First-principles data

We ran r2SCAN+rVV10 on a surface Ga atom (bonded to H and 3 N; level with the surface's top heavy atom; one of 9 alike) of GaN(0001), with H on three in four of the top Ga atoms (remark: the slab has an unscreened polarization field) and found that its Ga–H bond length is 1.55 Å, its Ga-N bond length (min) is 1.96 Å and its length of the longest gallium–nitrogen bond is 1.99 Å.